## Zr4IrPt in P4/mcc
PBEsol results
remark: doubtful: the average over energy may be far from the value at the Fermi level itself, and can even change the other way
average DOS within approximately ±0.4 eV of the Fermi level: 1.166 states/eV per atom

## Chevrel-phase Mo6BiSe8, neutral Se vacancy (V_Se) (3-fold site), 30-atom cell
HSE12 results
average DOS within approximately ±0.4 eV of the Fermi level: 0.187 states/eV per atom